Calculated properties

MnFeCo2Si2 (Pmc21), 1 + 1 superlattice | GGA-PBEsol | mean distance from Fe to its 15 nearest neighbours 2.680 Å